DFT results

When Ag4AlGaB2S8 in No. 5 is calculated with PBEsol+D3(BJ) (remark: doubtful: it includes the strain energy of another functional's geometry), the E_mix (ref. Ag2GaBS4 and Ag2AlBS4, both I-4) is -0.106 meV atom⁻¹.